Simulation summary

HISS gives the (010) surface plane of In2HfSiO7 in Cm (8.8 Å film) a theoretical smallest direct gap of 5.205 eV.